formula & symmetry & case & method & m$_{loc}$(P), q = 0, PAW-sphere projection [μB] \\
\hline
MgZn3Se4 & P-43m & P on Mg's site, an ordered alloy & r²SCAN & 0.33 \\